With DFT (r2SCAN), we obtain for V₂MoAl [P4/mmm] a plasma energy of 2.73 eV, a √⟨v_F²⟩ of 2.61 ×10⁵ m/s, a product of electrical resistivity ρ and carrier mean free path λ of 18.2 ×10⁻¹⁶ Ω m², a smallest principal plasma frequency of 1.59 eV, a plasma frequency along the direction where it is highest of 3.14 eV and a resistivity–mean free path product along the best axis of 14.1 ×10⁻¹⁶ Ω m².

Calculations on TiRh₄Zn₂In [P4/mmm] with DFT (r2SCAN) yield a plasma energy of 3.64 eV, a √⟨v_F²⟩ of 5.72 ×10⁵ m/s, a product of electrical resistivity ρ and carrier mean free path λ of 23.7 ×10⁻¹⁶ Ω m², a smallest principal plasma frequency of 3.55 eV, a plasma frequency along the direction where it is highest of 3.82 eV and a resistivity–mean free path product along the best axis of 22.4 ×10⁻¹⁶ Ω m².

With DFT (r2SCAN), we obtain for Ca₂In₃Sn₃ [Pmmm] a plasma energy of 6.92 eV, a √⟨v_F²⟩ of 10.1 ×10⁵ m/s, a product of electrical resistivity ρ and carrier mean free path λ of 11.1 ×10⁻¹⁶ Ω m², a smallest principal plasma frequency of 6.51 eV, a plasma frequency along the direction where it is highest of 7.23 eV and a resistivity–mean free path product along the best axis of 10.1 ×10⁻¹⁶ Ω m².

Calculations on MgNi₃N [Pm-3m] with DFT (r2SCAN) yield a plasma energy of 3.46 eV, a √⟨v_F²⟩ of 3.04 ×10⁵ m/s and a product of electrical resistivity ρ and carrier mean free path λ of 13.3 ×10⁻¹⁶ Ω m².

Calculations on BaCr₂P₂ [I4/mmm] with DFT (r2SCAN) yield a plasma energy of 3.12 eV, a √⟨v_F²⟩ of 3.86 ×10⁵ m/s, a product of electrical resistivity ρ and carrier mean free path λ of 19.9 ×10⁻¹⁶ Ω m², a smallest principal plasma frequency of 1.71 eV, a plasma frequency along the direction where it is highest of 3.63 eV and a resistivity–mean free path product along the best axis of 14.5 ×10⁻¹⁶ Ω m².

Calculations on LaTi2Ir2 [I4/mmm] with DFT (r2SCAN) yield a plasma energy of 3.43 eV, a √⟨v_F²⟩ of 3.14 ×10⁵ m/s, a product of electrical resistivity ρ and carrier mean free path λ of 14.1 ×10⁻¹⁶ Ω m², a smallest principal plasma frequency of 2.86 eV, a plasma frequency along the direction where it is highest of 3.68 eV and a resistivity–mean free path product along the best axis of 12.5 ×10⁻¹⁶ Ω m².

Calculations on B11 ZrAg with DFT (r2SCAN) yield a plasma energy of 4.19 eV, a √⟨v_F²⟩ of 6.58 ×10⁵ m/s, a product of electrical resistivity ρ and carrier mean free path λ of 20.0 ×10⁻¹⁶ Ω m², a smallest principal plasma frequency of 3.62 eV, a plasma frequency along the direction where it is highest of 4.44 eV and a resistivity–mean free path product along the best axis of 17.9 ×10⁻¹⁶ Ω m².

Calculations on Rh₄AuGa₃ [P4/mmm] with DFT (r2SCAN) yield a plasma energy of 4.38 eV, a √⟨v_F²⟩ of 5.08 ×10⁵ m/s, a product of electrical resistivity ρ and carrier mean free path λ of 15.1 ×10⁻¹⁶ Ω m², a smallest principal plasma frequency of 4.33 eV, a plasma frequency along the direction where it is highest of 4.40 eV and a resistivity–mean free path product along the best axis of 14.8 ×10⁻¹⁶ Ω m².

Calculations on Y₂Ru₄Ge₃P [P4mm] with DFT (r2SCAN) yield a plasma energy of 4.36 eV, a √⟨v_F²⟩ of 5.30 ×10⁵ m/s, a product of electrical resistivity ρ and carrier mean free path λ of 15.0 ×10⁻¹⁶ Ω m², a smallest principal plasma frequency of 3.80 eV, a plasma frequency along the direction where it is highest of 5.31 eV and a resistivity–mean free path product along the best axis of 11.0 ×10⁻¹⁶ Ω m².

Calculations on CoBe₁₂ [I4/mmm] with DFT (r2SCAN) yield a plasma energy of 3.76 eV, a √⟨v_F²⟩ of 5.36 ×10⁵ m/s, a product of electrical resistivity ρ and carrier mean free path λ of 20.1 ×10⁻¹⁶ Ω m², a smallest principal plasma frequency of 3.55 eV, a plasma frequency along the direction where it is highest of 4.13 eV and a resistivity–mean free path product along the best axis of 19.0 ×10⁻¹⁶ Ω m².

With DFT (r2SCAN), we obtain for Sc₃FeZn₂ [P4/mmm] a plasma energy of 4.35 eV, a √⟨v_F²⟩ of 3.84 ×10⁵ m/s, a product of electrical resistivity ρ and carrier mean free path λ of 11.3 ×10⁻¹⁶ Ω m², a smallest principal plasma frequency of 3.40 eV, a plasma frequency along the direction where it is highest of 4.75 eV and a resistivity–mean free path product along the best axis of 9.43 ×10⁻¹⁶ Ω m².

Calculations on Sc₆CuAg₅ [Immm] with DFT (r2SCAN) yield a plasma energy of 4.73 eV, a √⟨v_F²⟩ of 4.95 ×10⁵ m/s, a product of electrical resistivity ρ and carrier mean free path λ of 11.4 ×10⁻¹⁶ Ω m², a smallest principal plasma frequency of 4.60 eV, a plasma frequency along the direction where it is highest of 4.91 eV and a resistivity–mean free path product along the best axis of 10.6 ×10⁻¹⁶ Ω m².

Calculations on Sc₂Rh₃Si₅ [Ibam] with DFT (r2SCAN) yield a plasma energy of 2.56 eV, a √⟨v_F²⟩ of 3.34 ×10⁵ m/s, a product of electrical resistivity ρ and carrier mean free path λ of 27.3 ×10⁻¹⁶ Ω m², a smallest principal plasma frequency of 2.23 eV, a plasma frequency along the direction where it is highest of 2.80 eV and a resistivity–mean free path product along the best axis of 22.5 ×10⁻¹⁶ Ω m².

With DFT (r2SCAN), we obtain for Ca₅Ag₂Sb [I4/mcm] a plasma energy of 2.09 eV, a √⟨v_F²⟩ of 3.23 ×10⁵ m/s, a product of electrical resistivity ρ and carrier mean free path λ of 38.8 ×10⁻¹⁶ Ω m², a smallest principal plasma frequency of 2.03 eV, a plasma frequency along the direction where it is highest of 2.20 eV and a resistivity–mean free path product along the best axis of 36.4 ×10⁻¹⁶ Ω m².

With DFT (r2SCAN), we obtain for Pd8Cu2Ag [C2/m] a plasma energy of 4.07 eV, a √⟨v_F²⟩ of 2.88 ×10⁵ m/s, a product of electrical resistivity ρ and carrier mean free path λ of 11.5 ×10⁻¹⁶ Ω m², a smallest principal plasma frequency of 3.55 eV, a plasma frequency along the direction where it is highest of 4.39 eV and a resistivity–mean free path product along the best axis of 9.23 ×10⁻¹⁶ Ω m².

Calculations on SrPdPtAl5 [Imm2] with DFT (r2SCAN) yield a plasma energy of 4.87 eV, a √⟨v_F²⟩ of 7.67 ×10⁵ m/s, a product of electrical resistivity ρ and carrier mean free path λ of 17.4 ×10⁻¹⁶ Ω m², a smallest principal plasma frequency of 4.32 eV, a plasma frequency along the direction where it is highest of 5.53 eV and a resistivity–mean free path product along the best axis of 14.0 ×10⁻¹⁶ Ω m².